ThOS(100) surface in P4/nmm, #129 by r²SCAN+rVV10 → ionisation energy by the slab's functional 4.74 eV, electron affinity by the slab's functional 3.28 eV